1. La-Ag-Ga compound La₃Ag₄Ga₂ (space group C2/m): r2SCAN meta-GGA reflectivity for light of wavelength 450 nm 46 %, reflectivity for light of wavelength 550 nm 58 %, reflectivity for light of wavelength 633 nm 61 %, reflectivity for light of wavelength 650 nm 62 %